According to LDA, ZnCd2S2Te (space group P3m1, trigonal) (+1.5% strain applied along the [1-100] axis) has a volume of 25 Å³/atom.
According to MACE-MPA-0 (machine-learned potential), RuMn7 (space group Im-3m, cubic) has a volume of 12 Å³/atom.
At the HSE06 level, SnSeTe (space group C2/m, monoclinic) shows a density of states within about 0.2 eV of the Fermi level of 0.392 states/eV per atom.
According to PET-MAD-S 1.6 (machine-learned potential), Sn5C3Ge2 (space group P3m1, trigonal) has an elastic constant C44 of 37.40 GPa, a Poisson's ratio (Hill average) of 0.279, a Vickers hardness (empirical estimate) of 6.331 GPa, a longitudinal speed of sound in a polycrystal of 4.667 km/s, a transverse speed of sound in a polycrystal of 2.582 km/s and an elastic Debye temperature of 313.2 K.